Simulation summary

With DFT (r2SCAN), we obtain for Ti₃NbC₄ (R3̄m, rhombohedral) a bulk modulus K of 275 GPa.
With DFT (PBEsol), we obtain for a (112̄0)-oriented surface of Ta₅N₆ (P6₃/mcm, hexagonal) a work function φ of 3.84 eV.
With DFT (r2SCAN), we obtain for HgZnSeS (R3m) a LTC in the direction of easiest heat flow at 300 K from the phonon Boltzmann equation at the r2SCAN level of 2.36 W m-1 K-1 and an increase in κL from natural abundance to isotopically pure at 300 K in r2SCAN of 1.41 %.
Calculations on SrCo2Ge2 (I4/mmm) with r2SCAN+rVV10 yield a bulk modulus K of 71 GPa.